- monoclinic lithium thallium rhodium oxide Li2TlRhO4 [P2/m, no. 10]: r2SCAN meta-GGA density ρ 7.483 g/cm3, average nearest-neighbor distance ⟨dNN⟩ 2.124 Å, a-axis lattice constant 5.275 Å, cell length b 3.131 Å, lattice constant c 5.613 Å, conventional unit-cell parameter β 112.8 degrees